Calculated properties

TaNbP2 [C2, monoclinic], Imm2-ordered
functional: WC
remark: doubtful: it includes the strain energy of another functional's geometry
E − E(Pc order, 38% unlike pairs): -0.635 meV/atom